Calculated properties

compound & space group & system & method & remark & result \\
\hline
Rh(CO)$_2$* → Rh(CO)* + CO* on Al(CH$_3$)-precovered (5.9 nm⁻²) Al/Rh-terminated RhAl(110) & - & 1.01 nm² cell & RPBE//rev-vdW-DF2 & the layer rearranges into a higher form than its reference, and a lower one may exist; the saddle has no imaginary mode on a rigid slab & transition-state energy relative to the separately adsorbed products 1.33 eV \\
tungstenite (tungsten disulfide) & P6$_3$/mmc, no. 194 & tantalum–nitrogen defect pair (Ta$_{W}$–N$_{S}$), 2H polytype, at the measured lattice, charge 0, Cs symmetry, local vibrational mode: the highest of 4 & r2SCAN & - & harmonic vibrational wavenumber 633 cm-1; localised-mode wavenumber in the harmonic approximation for ¹⁵N rather than ¹⁴N on the defect's N site 613 cm-1 \\
m-hafnia & - & scandium–sulfur defect pair (Sc$_{Hf}$–S$_{O}$), in its lowest form at each charge & r2SCAN & not checked against measurements & relaxation volume at charge +1, Fermi level at the top of the valence band 5.8 Å^3; relaxation volume ΔV$_{rel}$ of the +1 charge state, Fermi energy at the conduction band edge 6.7 Å^3; dΔE_f/dε for (001) in-plane biaxial strain (positive in tension), q = +1, ε$_F$ = 0 at the VBM -200 meV/%; first derivative of the defect formation energy with respect to tensile strain, [100] uniaxial stress, q = +1, Fermi level pinned at the top of the valence band -41 meV/% \\
the aqueous equilibrium [Pb(CH2N5)(H2O)4]⁺ ⇌ [Pb(CH2N5)(OH)(H2O)3] + H⁺ & - & ligand, in any protonation state: 5-aminotetrazolate & PBE0-D3(BJ)/SMD//B3LYP-D4 with no outer waters and a literature proton hydration energy & the same calculation in ωB97M-V/SMD missed its lab check; the method's mean absolute error on like measurements is 4.1 log units & pK_a at 25 °C 10.4 \\
tantalum trialuminide & I4/mmm, no. 139 & D022 structure, under a constant hydrostatic pressure of 4 GPa, in tension along [001], other stresses relaxed, stress and strain counted from the hydrostatic state & r2SCAN & - & lowest phonon frequency at 15% tensile strain (small-supercell wavevectors, translational modes excluded, negative if imaginary) 1.19 THz \\
a C vacancy with added H near the interface of nitrided SiO2 on the polar faces of 4H-SiC & - & 3.8 Å into the 4H-SiC from interface 1, the Si face, (0001), of 4H-SiC against nitrided SiO2 & r2SCAN & one site in one model; not checked against measurements & binding energy of H relative to a free H atom (positive if bound), charge state +2 before and after binding 1.89 eV; binding energy of H relative to a free H atom (positive if bound), charge state +1 before and after binding 2.61 eV; binding energy of H relative to a free H atom (positive if bound), charge state 0 before and after binding 2.42 eV; binding energy with respect to free atomic hydrogen (positive when bound) for E$_F$ at the valence band edge of 4H-SiC 2.19 eV; H binding energy relative to the gas-phase atom (positive when bound, E$_F$ midway between the VBM and CBM of 4H-SiC) 2.61 eV \\
amorphous SiO_x (x = 1.5) in a supercell of composition Si$_{44}$O$_{66}$ & - & reaction Si-Si + H2 → Si-H + H-Si of one molecule with one Si-Si bond, at one 2.36 Å bond picked for a low transition state, with the attacked Si bonded to 2 O and 2 Si, and the leaving Si to 2 O and 2 Si at angles of 97°, 115° and 117° to the bond & r2SCAN+rVV10 & not checked against measurements; the glass is a bond-switching model & encounter complex energy relative to the infinitely separated molecule and glass 0.33 eV \\
Si(001)-(2×1) with all other surface sites capped by H & - & reaction Si3H8(g) → Si3H7* + H* (dissociative adsorption) at neighbouring atoms of two dimers in one row (bare Si and bare Si), 2.36 nm² cell & r2SCAN+rVV10 & - & Si–Si distance for the bond formed in the reaction, in the product 2.35 Å; length of the newly formed H-Si bond in the product 1.49 Å \\
Mn_5/WC(0001)-W (clean surface, W-terminated) & - & lowest form found, unreacted with the surface & r2SCAN+rVV10 & this method missed its lab check & binding energy per atom relative to isolated adatoms (positive = bound) 0.33 eV; detachment energy of one atom to an isolated adatom 0.55 eV; E$_b$ = (E$_{slab}$ + n E$_{atom}$ − E$_{cluster}$/slab)/n 3.39 eV; energy cost of dividing into two surface-bound clusters with 3 and 2 atoms 0.67 eV \\
a-InGaO (In:Ga = 1:1) & - & Ga atom (bonded to 4 O at 1.77 to 1.90 Å), defect-free, quenched sample 5 & LAK on r2SCAN geometries & such values missed their lab check; a learned potential made the glass & quadrupole interaction constant C_Q of the ⁷¹Ga nucleus 25.4 MHz \\
gaseous Ru(CO)2 & - & name: dicarbonylruthenium & binary-encounter-Bethe (BEB) theory on G0W0 levels//ωB97X-D3(BJ) & not checked against measurements & electron collisional ionisation rate coefficient in a Maxwellian plasma with kT_e = 2 eV 9.9e-16 m³/s; electron collisional ionisation rate coefficient in a Maxwellian plasma with kT_e = 3 eV 5.3e-15 m³/s; electron collisional ionisation rate coefficient in a Maxwellian plasma with kT_e = 5 eV 2.5e-14 m³/s; electron collisional ionisation rate coefficient in a Maxwellian plasma with kT_e = 10 eV 1e-13 m³/s \\
interstitial hydrogen close to the interface between Al$_2$SiO$_5$ and GaN(0001) & - & 2.8 Å into the amorphous Al2SiO5 from interface 2, the N face, (000-1), of GaN against Al2SiO5, bonded to 1 O at charge +1, bonded to 1 Al at charge -1 & HSE06 & one site in one model & integrated spin density in charge state +1 0.00 μB; nearest-neighbour distance of the H atom (H–O), q = +1 1.001 Å; IAO charge of the H atom, charge state +1 0.39 e \\